DFT results

## InGaZnO$_{4}$ (amorphous, low density, 5.53 g/cm³), O atom (bonded to 1 In, 2 Ga and 1 Zn; 3.69 Å from the defect) at an O vacancy holding one H (charge +1; as H on metal; the missing O was bonded to 1 In and 2 Ga; nearest metals Ga at 1.7 Å, In at 2.2 Å, Ga at 2.5 Å, Zn at 3.0 Å and Ga at 3.5 Å)
HSE06 on r2SCAN geometries results
remark: such values missed their lab check; a learned potential made the glass
quadrupole coupling C_Q of ¹⁷O: 2.48 MHz